Simulation summary

* barium ruthenium arsenide BaRuAs in P4/nmm: HSEsol bulk modulus 35 GPa
* magnesium yttrium rhodium silicide Mg<sub>3</sub>Y<sub>3</sub>RhSi<sub>2</sub> in P-62m: DFT-PBEsol (remark: without LO-TO splitting) top zone-centre optical mode 311 cm⁻¹
* orthorhombic CrB, +3.6% shear deformation between [100] and [010]: DFT-r2SCAN (remark: without LO-TO splitting) top zone-centre optical mode 834 cm⁻¹
* InAlTe2 in C2/m: HSEsol density of electronic states g(E) within roughly 0.4 eV on either side of the Fermi level 0.178 states/eV per atom
* gamma-TiAl in P4/mmm: PET-MAD-S 1.6 (machine-learned potential) volume per atom 16 Å^3/atom
* Hf3SeS4Te in P1: r²SCAN+rVV10 (remark: doubtful: it includes the strain energy of another functional's geometry) E<sub>mix</sub> (ref. Hf<sub>3</sub>Se<sub>5</sub>Te and Hf<sub>3</sub>S<sub>5</sub>Te, both R3) -0.084 meV atom⁻¹
* Mg<sub>2</sub>ScPd intermetallic in F-43m: AM05+SOC volume per atom 19 Å^3/atom
* cobalt zinc telluride CoZn<sub>3</sub>Te<sub>4</sub> in P-42m: DFT (LDA) largest atomic spin magnetic moment 2.004 μB